CuRbSe (space group P6_3/mmc, hexagonal); DFT-HSE06; volume: 26.6 Å³ per atom
calcium antimonide (space group P-3m1, trigonal); DFT-r2SCAN; volume: 34.0 Å³ per atom